First-principles data

At the MACE-MPA-0 (machine-learned potential) level, Nb6C2N (P312) shows a heat of formation of -0.61 eV/atom.
At the PET-MAD-S 1.6 (machine-learned potential) level, CsBr (P6_3/mmc) shows an atomic volume of 48.3 Å3/atom.
At the DFT (PBEsol) level, Al2Mo3W3 (Pmm2) shows an atomic volume of 15.0 Å3/atom.
According to HSE06+D3(BJ), TiHfSe2Te2 (P2/m) (-2% uniaxial strain along [010]) has a calculated band gap of 0.00 eV.
At the DFT (r2SCAN) level, GeSn2Se6 (C2/m) (remark: doubtful: it includes the strain energy of another functional's geometry) shows a heat of formation of -0.33 eV/atom.
At the PET-OMAD-S (machine-learned potential) level, Pb2Zn2CaBa (P-3m1) shows a VRH shear modulus G of 22.50 GPa, a Hill-averaged Young's modulus of 55.34 GPa, an elastic stiffness constant C11 of 82.64 GPa, an elastic stiffness constant C12 of 21.46 GPa, an elastic stiffness constant C13 of 22.64 GPa and an elastic stiffness constant C33 of 34.73 GPa.
According to optB88-vdW, ZnHg3SeTe3 (Pmm2) (remark: without LO-TO splitting) has a highest Γ-point phonon frequency of 175 cm⁻¹.
At the BEEF-vdW level, HfTi2AlB (P4/mmm) (on the lattice of HfTi2InB) shows a frequency of the lowest Γ-point optical mode (negative values denote imaginary frequencies) of 148.5 cm⁻¹.